DFT results

We ran r2SCAN on Hf$_{4}$NiGe$_{4}$ (C2/m) and found that its mean E$_{vac}$ for a set of vacancies is 1.63 eV.

We ran r2SCAN on Sc$_{2}$Si (I4/mcm) and found that its mean E$_{vac}$ for a set of vacancies is 1.92 eV.

We ran r2SCAN on Ni$_{3}$PtSi$_{4}$ (Pm) and found that its mean E$_{vac}$ for a set of vacancies is 1.08 eV.

We ran r2SCAN on Co$_{2}$Ni$_{5}$ (C2/c) and found that its mean E$_{vac}$ for a set of vacancies is 1.51 eV.

We ran r2SCAN on Pt$_{2}$Au$_{3}$ (R-3m) and found that its mean E$_{vac}$ for a set of vacancies is 0.50 eV.

When Sr$_{2}$Au$_{6}$Ga$_{3}$ (R-3c) is calculated with r2SCAN, the mean E$_{vac}$ for a set of vacancies is 0.79 eV.

When Pd$_{5}$Al$_{6}$ (P-3m1) is calculated with r2SCAN, the mean E$_{vac}$ for a set of vacancies is 0.71 eV.

When Co$_{2}$Ni$_{3}$ (R-3m) is calculated with r2SCAN, the mean E$_{vac}$ for a set of vacancies is 1.69 eV.

We ran r2SCAN on Mo3Si4 (I4/mmm) and found that its mean E$_{vac}$ for a set of vacancies is 2.53 eV.

We ran r2SCAN on Sc3PdCu8 (R-3m) and found that its mean E$_{vac}$ for a set of vacancies is 1.21 eV.

We ran r2SCAN on Ir$_{3}$Si$_{2}$ (P-3m1) and found that its mean E$_{vac}$ for a set of vacancies is 2.00 eV.

We ran r2SCAN on YMg$_{2}$Si$_{2}$ (P-3m1) and found that its mean E$_{vac}$ for a set of vacancies is 0.88 eV.

We ran r2SCAN on MnCo$_{7}$ (Fm-3m) and found that its mean E$_{vac}$ for a set of vacancies is 1.78 eV.

We ran r2SCAN on NiGe$_{2}$ (Cmce) and found that its mean E$_{vac}$ for a set of vacancies is 0.48 eV.

When Ba$_{3}$Zn$_{2}$Ga (C2/c) is calculated with r2SCAN, the mean E$_{vac}$ for a set of vacancies is 1.02 eV.

When L12 NiPt$_{3}$ (Pm-3m) is calculated with r2SCAN, the mean E$_{vac}$ for a set of vacancies is 1.01 eV.

We ran r2SCAN on LaCo$_{2}$Ge$_{2}$ (I4/mmm) and found that its mean E$_{vac}$ for a set of vacancies is 1.93 eV.

We ran r2SCAN on La$_{2}$Ni$_{4}$GaSi$_{3}$ (P4mm) and found that its mean E$_{vac}$ for a set of vacancies is 1.36 eV.

When Ni$_{3}$RhSi$_{4}$ (Pm) is calculated with r2SCAN, the mean E$_{vac}$ for a set of vacancies is 1.55 eV.

When Mn$_{2}$Fe$_{7}$ (P-3m1) is calculated with r2SCAN, the mean E$_{vac}$ for a set of vacancies is 1.11 eV.

When SrCu$_{2}$Sb$_{2}$ (C2/m) is calculated with r2SCAN, the mean E$_{vac}$ for a set of vacancies is 0.76 eV.

We ran r2SCAN on Y5Sn3 (P63/mcm) and found that its mean E$_{vac}$ for a set of vacancies is 1.83 eV.

We ran r2SCAN on Ta6Ni16Ge7 (Fm-3m) and found that its mean E$_{vac}$ for a set of vacancies is 1.02 eV.

We ran r2SCAN on MgCu$_{4}$In (F-43m) and found that its mean E$_{vac}$ for a set of vacancies is 1.17 eV.